DFT results

Q: What does GGA-PBEsol give for cubic HfO2 (Fm-3m)?
A: The total-energy difference E − E_Pca21 is 51.26 meV atom⁻¹.